Simulation summary

According to PBE, the rock-salt LiBr (001) surface [Fm-3m] (13.8 Å film) has a surface energy γ of 0.1 J/m².
According to PBE, the Cd2HgS2Se (11-20) surface [P3m1] (4.3 Å film) has a calculated band gap E_g of 1.7 eV.
At the r2SCAN+rVV10 level, In3AsP2 [Cc] shows a heat of formation of -0.4 eV per atom.
At the r2SCAN+D3(BJ) level, Al4AsPS3 [P-6m2] shows a calculated band gap E_g of 0.0 eV.
At the PET-OMat-S (machine-learned potential) level, a neutral aluminum vacancy defect (VAl) in ordered Sc0.5Al0.5N [P-6m2] (48-atom cell, from the pure elements) shows a formation energy of 5.9 eV.
At the PBE level, ordered Sn0.25Ge0.25Si0.5O2 [P1] shows an electron effective mass m* of 0.66 m_e.
At the PBEsol level, hafnium at the tantalum position (HfTa) in ordered Ta0.5Nb0.5Co2 [F-43m] (1 in 4) shows a lattice parameter a of 6.671 Å, an average bond length at the dopant site (16 nearest neighbors) of 2.822 Å and a relative variation of the volume per atom of 0.820 %.
At the PBE level, a neutral interstitial nitrogen atom (N_i) in Nb (32-atom cell) shows a largest host-atom relaxation distance of 0.393 Å.